formula, symmetry, functional, formation energy [eV/atom]
tetragonal HfRh7As2, "I4/mmm, tetragonal", r2SCAN, -0.61